First-principles data

Q: What does PBE+D3(BJ) give for a two-dimensional crystal of Cu2WS2Se2 (No. 35) (2 layers thick) (remark: doubtful)?
A: The electron affinity χ is 4.39 eV.

Q: What does PBE+D3(BJ) give for a two-dimensional crystal of BiSbTe3 (No. 11) (layer number N = 1)?
A: The ionization energy is 5.10 eV.